rhombohedral Ti2Si2MoC5 (No. 160), Ga_Si (site 2 of 2), substituted fraction x = 1/8 by r2SCAN+D3(BJ)-ATM => DOS near E_F (about ±0.4 eV) 0.307 states/eV per atom